With LDA, we obtain for TiIrAl4 (space group Cmmm) a theoretical VBM–CBM gap of 0.00 eV.

With OFR2, we obtain for Mg2CdO3 (space group Immm) a theoretical VBM–CBM gap of 1.88 eV.

Calculations on TiV2Ru (space group F-43m) (at 9 GPa) with GW (G0W0@PBEsol) yield a theoretical VBM–CBM gap of 0.00 eV.

Calculations on Sr2CdI6 (space group P-31m) (at 1.5 GPa) with vdW-DF-cx yield a theoretical VBM–CBM gap of 2.12 eV.

Calculations on Sc4SnC2Se (space group P-6m2) with HSE06 yield a theoretical VBM–CBM gap of 0.00 eV.

With GW (G0W0@r2SCAN), we obtain for SnCd2Te3 (space group Pmn21) a theoretical VBM–CBM gap of 2.08 eV.

With HSE06+D3, we obtain for CH4 (methane) (space group I-43m) (at 2 GPa) a theoretical VBM–CBM gap of 9.88 eV.

Calculations on TaPd3Si2 (space group P4/mmm) with r²SCAN yield a theoretical VBM–CBM gap of 0.00 eV.

Experimentally, unstrained ZnS (2H, P63mc) has a band gap of 3.91 eV (2 K, gap at Gamma). With HISS, we obtain for hexagonal zinc monosulfide ([1-100]–[0001] shear strain: +2.25%) a theoretical VBM–CBM gap of 3.96 eV.

In the lab, Zn4InGaO7 (amorphous) shows an optical gap of 2.85 eV (298 K, nominal target composition, film Zn content differs, Tauc plot). Calculations on Zn4InGaO7 (space group P63/mmc) (+3% uniaxial strain along [1-100], other dimensions held) with RS-DDH yield a theoretical VBM–CBM gap of 3.25 eV.

Calculations on AlGa2P2Sb (space group Cm) with HSE06 yield a theoretical VBM–CBM gap of 1.46 eV.

Experiment gives ZrSi2 (Cmcm) a band gap of 0 eV (metallic, no gap). Calculations on ZrSi2 (zirconium disilicide) (space group I4/mmm) with LDA (VWN) yield a theoretical VBM–CBM gap of 0.00 eV.

With v2-sregTM, we obtain for Sr2GaO4 (space group I4/mmm) a theoretical VBM–CBM gap of 0.00 eV.

Calculations on Al2PSb (space group P3m1) (at 4 GPa) with PBE0 yield a theoretical VBM–CBM gap of 1.68 eV.

With HSE06, we obtain for YSc5WO12 (space group P1) a theoretical VBM–CBM gap of 4.71 eV.

Calculations on Y3Si2 (space group P4/mbm) (lattice parameters set to Sc3Si2 values) with r²SCAN yield a theoretical VBM–CBM gap of 0.00 eV.

Calculations on Hg2Mg2Se3Te (space group P-4m2) with LDA yield a theoretical VBM–CBM gap of 0.17 eV.

Calculations on Ca2MgO3 (space group P-3m1) with HSE06 yield a theoretical VBM–CBM gap of 5.74 eV.

With LDA, we obtain for BaIn2AgZn (space group I4mm) (lattice parameters set to BaMg2AgZn values) a theoretical VBM–CBM gap of 0.00 eV.

Calculations on ZrCoBi (space group F-43m) with r²SCAN yield a theoretical VBM–CBM gap of 1.14 eV.

Calculations on ScS2 (space group C2/m) with r²SCAN yield a theoretical VBM–CBM gap of 1.69 eV.

Calculations on MoSi2 (moly disilicide) (space group P4/mmm) (lattice parameters set to FeSi2 values) with r2SCAN+SOC yield a theoretical VBM–CBM gap of 0.00 eV.

Calculations on W2O2Cl3F3 (space group Pm) with LDA yield a theoretical VBM–CBM gap of 0.00 eV.

Calculations on Ca2H2O2ClBr (space group P3m1) (lattice parameters set to Pb2H2O2ClBr values) with r²SCAN yield a theoretical VBM–CBM gap of 4.74 eV.

Calculations on Li4CuNCl2 (space group Immm) with HSE06 yield a theoretical VBM–CBM gap of 2.48 eV.

With r²SCAN, we obtain for AuAlF6 (space group R-3) (remark: doubtful: a missing or small moment may come from starting with too little spin, or none) a theoretical VBM–CBM gap of 0.00 eV.

Calculations on HfTiNbC3 (space group I4mm) with HSE06 yield a theoretical VBM–CBM gap of 0.00 eV.

With HISS, we obtain for InSb3STe5 (space group Pm) (on the lattice of BiSb3STe5) a theoretical VBM–CBM gap of 0.58 eV.

With DD-r2SCANH, we obtain for Cs2AuCl (space group Cmcm) a theoretical VBM–CBM gap of 1.73 eV.

With r2SCAN+SOC, we obtain for AgTaNb2W4 (space group C2/m) a theoretical VBM–CBM gap of 0.00 eV.

With HSE06, we obtain for ZrPdGe2 (space group P4/nmm) a theoretical VBM–CBM gap of 0.00 eV.

With HSEsol, we obtain for Ta2V3Mn (space group R-3m) a theoretical VBM–CBM gap of 0.00 eV.